Simulation summary

crystal	symmetry	theory	remark	alloy formation enthalpy from the R3 parent compounds Sn3Ge5 and Sn3Si5 [meV atom⁻¹]
rhombohedral GeSi4Sn3	R3	optB86b-vdW	doubtful: it includes the strain energy of another functional's geometry	11.06
triclinic Ge2Si3Sn3	P1	SevenNet-0 (machine-learned potential)	-	-1.448